According to PBEsol with a finer k-mesh on r²SCAN+rVV10 geometries, a short-circuited Pt(111)/Hf0.5Zr0.5O2(111)/Pt(111) capacitor with the film in the ferroelectric Pca2_1 phase (6 cation planes thick, ordered alloy, fcc Pt strained to fit the film, abrupt single-domain model, polarization counted from cubic fluorite, with 1/2 O added for each outermost cation at its top interface, polarized toward the top interface) (remark: not checked against measurements; an electrode reconstructed; the film became distorted at an interface; an electrode reconstructed in the reference capacitor; includes any change in the interface's reconstruction) has an uncorrected change in energy on oxygen uptake by the stoichiometric interface, with O2 at 0 K as reference of -1.55 eV per O added.
According to RPBE on r²SCAN+rVV10 geometries, a ferroelectric Pca2_1 ZrO2(001) film sandwiched between Mo(110) electrodes under short-circuit conditions (8 cation planes thick, bcc Mo strained to fit the film, abrupt single-domain model, polarization counted from cubic fluorite, with 1 O added for each outermost cation at its top interface, polarized away from the top interface) (remark: not checked against measurements; an energy is sensitive to the k-mesh; includes any change in the interface's reconstruction) has an uncorrected change in energy on oxygen uptake by the stoichiometric interface, with O2 at 0 K as reference of -3.19 eV per O added.
According to RPBE on r²SCAN+rVV10 geometries, a short-circuited CoSi2(001)/Hf0.5Zr0.5O2(001)/CoSi2(001) capacitor with a ferroelectric Pca2_1 film and Si-terminated electrodes (8 cation planes thick, ordered alloy, fluorite-type CoSi2 strained to fit the film, abrupt single-domain model, polarization counted from cubic fluorite, with 1/2 O added for each outermost cation at its top interface, polarized away from the top interface) (remark: not checked against measurements; the electrode is strained by up to 5.1%; includes any change in the interface's reconstruction) has an uncorrected change in energy on oxygen uptake by the stoichiometric interface, with O2 at 0 K as reference of -3.31 eV per O added.
According to PBEsol with a finer k-mesh on r²SCAN+rVV10 geometries, a short-circuited Rh(111)/Hf0.5Zr0.5O2(111)/Rh(111) capacitor with the film in the ferroelectric Pca2_1 phase (6 cation planes thick, ordered alloy, fcc Rh strained to fit the film, abrupt single-domain model, polarization counted from cubic fluorite, with 1 O added for each outermost cation at its top interface, polarized away from the top interface) (remark: not checked against measurements; includes any change in the interface's reconstruction) has an uncorrected change in energy on oxygen uptake by the stoichiometric interface, with O2 at 0 K as reference of -1.48 eV per O added.
According to r²SCAN+rVV10, a short-circuited TiN(111)/HfO2(001)/TiN(111) capacitor with a polar Pca2_1 film and Ti-terminated electrodes (8 cation planes thick, rock-salt TiN strained to fit the film, abrupt single-domain model, polarization counted from cubic fluorite, with 1/2 O added for each outermost cation at its top interface, polarized away from the top interface) (remark: not checked against measurements; includes any change in the interface's reconstruction) has an uncorrected change in energy on oxygen uptake by the stoichiometric interface, with O2 at 0 K as reference of -5.82 eV per O added.